| crystal | symmetry | system | theory | remark | surface energy [J/m²] |
|---|---|---|---|---|---|
| Th4AgHg(211) surface | I422 | - | r2SCAN+rVV10 | - | 1.32 |
| Cu3Be5Fe2O5(01-11) surface | P3m1 | - | r²SCAN | perhaps lowered by a distortion | 1.54 |
| Ti3GeO8(111) surface | C222 | - | r²SCAN | - | 0.83 |
| Fe3Rh2Al(103) surface | P4/mmm | - | r²SCAN | - | 2.37 |
| YTiNb2S6 | P6322 | (11-22) surface | r²SCAN | perhaps lowered by a distortion | 1.00 |
| Cu2HgGeSeS3(001) surface | Cm | - | r²SCAN | may be polar | 0.79 |
| Pt5Ge(02-21) surface | P-3m1 | - | r2SCAN+rVV10 | - | 1.83 |
| Sc5ON4 | I4/m | (001) surface | r²SCAN | - | 1.37 |
| TiV47Ga15BC16 | P1 | (001) surface | r²SCAN | - | 2.56 |
| TiTa3N4(40-41) surface | P-6m2 | - | r²SCAN | - | 2.74 |
| Y4Rh3(310) surface | I-43d | - | r²SCAN | - | 1.23 |
| HfV2C2(01-15) surface | R-3m | - | r²SCAN | - | 2.03 |
| Sc5CoGa2(120) surface | Pbam | - | r²SCAN | perhaps lowered by a distortion | 1.36 |
| Cu2ZnSnS4(101) surface | I-4 | - | r²SCAN | - | 0.51 |
| In2P3N7 | C2/c | (021) surface | r²SCAN | perhaps lowered by a distortion | 1.04 |
| WPd12(211) surface | Im-3 | - | r²SCAN | - | 1.75 |
| RuTeS(001) surface | P21/c | - | r2SCAN+rVV10 | - | 1.02 |
| B2 HfNi(211) surface | Pm-3m | spin polarisation off | r²SCAN | - | 1.85 |
| SrY2Te4(100) surface | I-42d | - | r2SCAN+rVV10 | perhaps lowered by a distortion | 0.55 |
| ZrWMo(001) surface | Imma | - | r²SCAN | - | 3.07 |
| PdSn7Si16O48(100) surface | P2 | - | r²SCAN | may be polar | 1.41 |
| Se5S(01-1) surface | P1 | - | r2SCAN+rVV10 | - | 0.22 |
| luzonite Ga0.75Al0.25As(331) surface | - | - | r²SCAN | may be polar | 0.96 |
| NiSn3As4(110) surface | I-42m | spin polarisation off | r2SCAN+rVV10 | - | 0.66 |